{"formula": "CePt2", "sg": "Fd-3m", "xc": "B3LYP", "spin contribution to the Ce magnetic moment [μ_B]": 1.02}